Simulation summary

PET-OMat-S (machine-learned potential) run on PtMn4 in I4/m (remark: not the ground state) finished: bulk modulus = 204 GPa
PET-MAD-S 1.6 (machine-learned potential) run on ordered Zn0.5Cd0.5CN2 in #166, 1/1 superlattice finished: bulk modulus = 107 GPa
PET-OMat-S (machine-learned potential) run on ordered Ba0.75Sr0.25CaSn0.5Si0.5 in #6, 1/1 superlattice finished: bulk modulus = 29 GPa
SevenNet-l3i5 (machine-learned potential) run on BCCo2La in #107 finished: bulk modulus = 139 GPa
PET-OMat-S (machine-learned potential) run on AgAu2Mg4Rh in #166 finished: bulk modulus = 84 GPa
PBEsol run on MoO2Y2 in #139 finished: bulk modulus = 82 GPa
SevenNet-l3i5+D3(BJ) (machine-learned potential) run on ordered Ca3Sn0.5Ge0.5O in #123, 1/1 superlattice finished: bulk modulus = 70 GPa
PET-OMat-S (machine-learned potential) run on ordered LaPd2SbAs0.5P0.5 in #115, 1/1 superlattice finished: bulk modulus = 100 GPa
PET-OMAD-S (machine-learned potential) run on CsSbSr in #129 finished: bulk modulus = 16 GPa
PET-MAD-S 1.6 (machine-learned potential) run on FrKAgAuTe2 in P-3m1, 2 + 2 superlattice finished: bulk modulus = 26 GPa
SevenNet-l3i5 (machine-learned potential) run on Al2BiP in #166 finished: bulk modulus = 67 GPa
PBEsol run on Ta2NbW3 in R-3m finished: bulk modulus = 251 GPa
PBEsol run on CdNb2Zr in #131 finished: bulk modulus = 143 GPa
PBEsol run on Co2FeIr4Mn in #47, 1/1 superlattice finished: bulk modulus = 299 GPa
PET-OMat-S (machine-learned potential) run on SrPt2Ge in R-3m finished: bulk modulus = 77 GPa
PET-OMat-S (machine-learned potential) run on FeRuSi4 in #123, 1/1 superlattice finished: bulk modulus = 167 GPa
MACE-MPA-0 (machine-learned potential) run on Co2Ir3Zn3 in #47, 1/1 superlattice finished: bulk modulus = 187 GPa
PET-MAD-S 1.6 (machine-learned potential) run on AgBa2IrS4 in #38, 2/2 superlattice finished: bulk modulus = 43 GPa
MACE-MPA-0 (machine-learned potential) run on ordered CuAl0.5Ga0.5O2 in #187, 2/2 superlattice finished: bulk modulus = 151 GPa
SevenNet-0 (machine-learned potential) run on CdPt5 in #65 finished: bulk modulus = 201 GPa
rVV10 run on MgNi4Zr in #216 finished: bulk modulus = 151 GPa
PET-OMat-S (machine-learned potential) run on Al2CrGa2Ti4W in #6, 4/4 superlattice finished: bulk modulus = 114 GPa
MACE-MPA-0 (machine-learned potential) run on ordered Sr3Sn0.5Si0.5O in #123, 1/1 superlattice finished: bulk modulus = 46 GPa
optPBE-vdW run on bismuth selenide iodide (BiSeI) in #186 finished: bulk modulus = 18 GPa